| Formula | Space group | Case | Functional | Remark | Result |
|---|---|---|---|---|---|
| MgAl2GeN4 | I-42m | Li_i | a hydrogen-like model (on r2SCAN's band mass) | a hydrogen-like estimate | defect's donor level, below the conduction-band bottom 0.07 eV; defect's deepest level, from the nearer band edge 0.07 eV |
| Bi3Ga5O12 | Ia-3d | interstitial Ag | r2SCAN, against HSE06's band edges | - | defect's donor level, below the conduction-band bottom 1.08 eV; defect's acceptor level, above the valence-band top 3.33 eV; defect's deepest level, from the nearer band edge 1.08 eV |
| ZnAlAsSe | R3m | Co_Al | r2SCAN, against HSE06's band edges | - | defect's donor level, below the conduction-band bottom 2.21 eV; defect's acceptor level, above the valence-band top 0.76 eV; defect's deepest level, from the nearer band edge 0.76 eV |
| Al7BN8 | Cm | Co_i | r2SCAN, against HSE06's band edges | - | defect's donor level, below the conduction-band bottom 2.48 eV; defect's deepest level, from the nearer band edge 2.48 eV; defect's acceptor level, above the valence-band top 4.22 eV |